aqueous-phase [NbO(HPO₄)(OH)₂(H₂O)]−, distorted octahedral, singlet, ligand bound by 2 phosphoryl O, protonated at phosphoryl O; ligand, in any protonation state: phosphate / ωB97M-V/SMD//B3LYP-D4 with no outer waters / Wiberg bond order from Nb to the ligand's phosphoryl O 0.45 / Nb–O(oxo) Wiberg bond order 1.81 / lowest Nb–OH WBI 0.84 / Nb–OH Wiberg bond order (highest value) 0.85 / Nb–O(water) Wiberg bond order 0.14